Nb4FeSi (I422, No. 97) by DFT-r2SCAN → volume per atom 16 Å³/atom
BaRhBiSb (P4/nmm, No. 129) by r2SCAN+rVV10 → volume per atom 30 Å³/atom
BaNiSi2 (R-3m, No. 166) by DFT-r2SCAN → volume per atom 21 Å³/atom
Mn2AgAu9 (P4/mmm) by DFT-r2SCAN → volume per atom 17 Å³/atom